Simulation summary

r2SCAN+rVV10 predicts that a shorted capacitor of polar (Pca21) Hf0.5Zr0.5O2 (001) between W(110) electrodes (8 cation planes thick, ordered alloy, bcc W strained to fit the film, abrupt single-domain model, polarization counted from cubic fluorite, with Mg in place of all the outermost cations and 1 O removed for each outermost cation at its top interface, polarized toward the top interface, at the interface that the polarization points away from) (remark: not checked against measurements; the film became distorted at an interface) has a number of contacts per unit area between film O and electrode W atoms of 18.9 per nm², a min. contact length (film O to electrode W) of 2.06 angstrom, an average O(film)–W(electrode) contact distance of 2.17 angstrom, a number of contacts per unit area between film Zr and electrode W atoms of 13.9 per nm², a min. contact length (film Zr to electrode W) of 2.95 angstrom and an average Zr(film)–W(electrode) contact distance of 3.42 angstrom.